DFT results

With CCSD(T)//PBE0-D3(BJ), we obtain for the gas-phase reaction SnMe3(OiPr) → SnHMe3 + Me2CO (remark: not checked against measurements) a reaction enthalpy at 298 K of 85.7 kJ/mol.
Calculations on the gas-phase reaction WO2Cl2 + H2 → WO2HCl + HCl with ωB97M-V//PBE0-D3(BJ) (remark: not checked against measurements) yield an apparent enthalpy barrier of the single step at 298 K, relative to infinitely separated reactants of 147.4 kJ/mol, a one-step Gibbs activation energy at 298 K and 1 bar with respect to the free reactants of 181 kJ/mol, a one-step Gibbs activation energy at 500 K and 1 bar with respect to the free reactants of 205 kJ/mol and a one-step Gibbs activation energy at 700 K and 1 bar with respect to the free reactants of 230 kJ/mol.